DFT results

H/Ge(001)-(2×1), H-covered everywhere but the reaction site, reaction SiH3Cl(g) → SiH2Cl* + H* (dissociative adsorption; SiH2Cl goes to the Ge atom and H to the Sn atom) at the two atoms of one dimer (bare Ge and bare Sn), surface supercell of 2.56 nm²
functional: r2SCAN+rVV10
d(Si–Ge) at the TS (bond formed): 2.66 Å
d(H–Sn) at the TS (bond formed): 1.94 Å
TS bond length of the Si–H bond that is cleaved: 1.70 Å
lower bound on ν_imag at the transition state: 144 1/cm